Calculated properties

With PBEsol, we obtain for ScNb5Sn2 in P-4m2 a bulk modulus of 146 GPa. Calculations on HgCd2BeTe4 in Pmm2 (carriers: holes) with a model fitted to full electron-phonon transport (PBEsol, on bands fitted to HSE06's, with spin-orbit coupling) yield an optimal orientation-averaged p-type S²σ from a model fitted to full e-ph matrix elements of 8.0 μW/(cm K²).